Formula	Symmetry	Case	Method	Computed widest DOS gap near the Fermi level E_F [eV]	Computed E_gap (HOMO-LUMO) [eV]	Cell spin magnetic moment [μB]	Maximum spin magnetic moment on a single atom [μB]
Cs2H4Pd	P42/mnm	neutral vacant H site (site 2 of 2), 28-atom supercell	hybrid DFT (HSE06)	1.668	1.466	1	0.350